Computed values

vdW-DF-cx run on Pb2SSe, atomically thin sheet, +1% biaxial strain in its plane (remark: doubtful) finished: orientationally averaged effective hole mass (harmonic average) = 0.195 m₀
DFT (LDA) run on zinc-blende SiGe (space group F-43m), +1% uniaxial strain along [111] finished: orientationally averaged effective hole mass (harmonic average) = 0.133 m₀, energy relative to the unstrained structure = 1.113 meV atom⁻¹, stress along the uniaxial loading direction (positive for tension) = 1.731 GPa